Simulation summary

We ran r2SCAN on Cr5Os (space group #123) and found that its avg. Bader charge (Cr) is 0.22 e and its avg. Bader charge (Os) is -1.08 e. When Ba2Au6AlSi (space group #71) is calculated with r2SCAN, the avg. Bader charge (Ba) is 1.42 e, the avg. Bader charge (Au) is -0.95 e, the avg. Bader charge (Al) is 1.92 e and the avg. Bader charge (Si) is 0.96 e. When Ca2NiAsN (space group P4/mmm) is calculated with r2SCAN, the avg. Bader charge (Ca) is 1.43 e, the avg. Bader charge (Ni) is 0.22 e, the avg. Bader charge (As) is -1.58 e and the avg. Bader charge (N) is -1.49 e. We ran r2SCAN on Sr3Pd (space group #62) and found that its avg. Bader charge (Sr) is 0.83 e and its avg. Bader charge (Pd) is -2.50 e. We ran r2SCAN on Gd3Ni13B2 (space group #191) and found that its avg. Bader charge (Gd) is 1.55 e, its avg. Bader charge (Ni) is -0.31 e and its avg. Bader charge (B) is -0.33 e. When KBeGaCl4 (space group #11) is calculated with r2SCAN+rVV10, the avg. Bader charge (K) is 0.86 e, the avg. Bader charge (Be) is 1.72 e, the avg. Bader charge (Ga) is 0.77 e and the avg. Bader charge (Cl) is -0.84 e. We ran r2SCAN+rVV10 on C12H38CuO14S8 (space group #2) and found that its avg. Bader charge (Cu) is 1.28 e, its avg. Bader charge (H) is 0.12 e, its avg. Bader charge (C) is -0.22 e, its avg. Bader charge (O) is -1.36 e and its avg. Bader charge (S) is 1.95 e. When Rb2SnSe2S (space group P-1) is calculated with r2SCAN+rVV10, the avg. Bader charge (Rb) is 0.82 e, the avg. Bader charge (Sn) is 1.38 e, the avg. Bader charge (Se) is -1.00 e and the avg. Bader charge (S) is -1.01 e. When GaAl3N4 (space group #31) is calculated with r2SCAN, the avg. Bader charge (Ga) is 1.64 e, the avg. Bader charge (Al) is 2.49 e and the avg. Bader charge (N) is -2.27 e. We ran r2SCAN+U on Ba4CoOs2O12 (space group #166) and found that its avg. Bader charge (Ba) is 1.62 e, its avg. Bader charge (Co) is 1.47 e, its avg. Bader charge (Os) is 2.70 e and its avg. Bader charge (O) is -1.11 e. When CrFe2GaN (space group #12) is calculated with r2SCAN, the avg. Bader charge (Cr) is 0.86 e, the avg. Bader charge (Fe) is 0.53 e, the avg. Bader charge (Ga) is -0.34 e and the avg. Bader charge (N) is -1.58 e. We ran r2SCAN+rVV10 on C2H7AsO2 (space group C2/c) and found that its avg. Bader charge (C) is -0.45 e, its avg. Bader charge (H) is 0.17 e, its avg. Bader charge (As) is 2.16 e and its avg. Bader charge (O) is -1.24 e. We ran r2SCAN+rVV10 on C14H16CuN4O5 (space group #2) and found that its avg. Bader charge (N) is -1.31 e, its avg. Bader charge (H) is 0.12 e, its avg. Bader charge (Cu) is 1.19 e, its avg. Bader charge (C) is 0.58 e and its avg. Bader charge (O) is -1.21 e. When Hf6ZnGa (space group #123) is calculated with r2SCAN, the avg. Bader charge (Hf) is 0.43 e, the avg. Bader charge (Zn) is -1.19 e and the avg. Bader charge (Ga) is -1.39 e. When K2TlPbBr6 (space group #14) is calculated with r2SCAN+rVV10, the avg. Bader charge (K) is 0.86 e, the avg. Bader charge (Tl) is 0.86 e, the avg. Bader charge (Pb) is 1.19 e and the avg. Bader charge (Br) is -0.63 e. We ran r2SCAN+rVV10 on Fr2NaInSb2 (space group #72) and found that its avg. Bader charge (Fr) is 0.68 e, its avg. Bader charge (Na) is 0.80 e, its avg. Bader charge (In) is 0.41 e and its avg. Bader charge (Sb) is -1.29 e.